First-principles data

Compound & Symmetry & Case & Method & Remark & Result \\
\hline
lanthanum nickel oxide LaNiO$_3$ & Imma & neutral oxygen monovacancy (5-fold site), 40-atom simulation cell, with respect to the elemental phases & DFT (r2SCAN) & - & E$_f$ 2.49 eV \\
magnesium lead sulfide MgPbS$_2$ & R-3m & - & N12 & - & harmonic mean of the directional hole effective masses 0.367 m0 \\
palladium nickel telluride Pd$_2$NiTe$_4$ & C2/m & (110) surface, d$_{slab}$ = 7.6 Å & DFT (PBEsol) & - & E$_{surf}$ 0.50 J m⁻² \\
yttrium nitride Y$_5$N & R-3m & (11-20) surface, d$_{slab}$ = 6.9 Å & DFT (r2SCAN) & - & mean nearest-neighbour distance 2.846 Å; slab thickness between the outermost nuclei 5.458 Å; minimum interatomic distance 2.201 Å \\
ordered In$_{0.5}$Ga$_{0.5}$Sb(110) surface & Pmc2$_1$ & d$_{slab}$ = 7.7 Å & DFT-LDA & - & valence band maximum below the vacuum level 4.76 eV \\
Rh2O3(II)-type Fe2O3 & Pbcn & Sn substituting for Fe, 1 in 16 & DFT (r2SCAN) & doubtful: two programs disagree under PBEsol & substitutional energy 0.16 eV \\
intermetallic V$_2$Ir$_3$Al & P4/mmm & substitutional zinc impurity at the aluminum site, 1-in-4 replacement & DFT (PBEsol) & - & electronic density of states near the Fermi level (within about 0.4 eV) 0.794 states/eV per atom \\
intermetallic NbPd$_2$Al$_3$ & P4/mmm & substitutional vanadium impurity at the niobium site, 1-in-4 replacement & DFT (PBEsol) & - & electronic density of states near the Fermi level (within about 0.4 eV) 0.404 states/eV per atom \\
strontium scandium copper telluride SrScCuTe$_3$ & Cmcm & (110) surface, d$_{slab}$ = 12.1 Å & GAM & - & computed band gap E$_g$ 0.72 eV \\
Ba3Zn2NiO6 & C2 & - & DFT (r2SCAN) & - & computed band gap E$_g$ 1.32 eV \\
rhombohedral SiSbTe3 & R-3, rhombohedral & - & PBEsol+D3(BJ) & - & average electron effective mass 0.09 m0 \\
α-Ta2C & P-3m1 & Ce substituting for Ta, 1 in 18 & DFT (r2SCAN) & - & substitutional energy 3.30 eV \\
intermetallic LaNi$_9$In$_2$(100) surface & P4/mbm & d$_{slab}$ = 4.1 Å & r2SCAN+rVV10 & - & electronic density of states near the Fermi level (within about 0.2 eV) 0.876 states/eV per atom; spin polarization around the Fermi energy -57.66 %; maximum site-projected spin moment 0.624 μ_B \\
PbAt$_2$ & R-3m & two-dimensional crystal, 2 ML & DFT-LDA & - & computed minimum direct band gap 1.848 eV \\
scandium gallium aluminum nitride ScGa$_3$Al$_2$N$_6$ & P-4m2 & neutral gallium monovacancy (site 1 of 2), supercell size: 48 atoms & DD-r2SCANH & doubtful: the cell, or its vacuum, may be too small for this result & computed width of the largest electronic gap close to E$_F$ 1.691 eV; computed electronic gap between occupied and empty levels 1.691 eV; total magnetization of the cell 1 μ_B; maximum site-projected spin moment 0.416 μ_B \\
Ti4C2AsP & P-6m2 & - & PET-OMat-S (machine-learned potential) & - & cell volume per atom 13.0 Å³/atom \\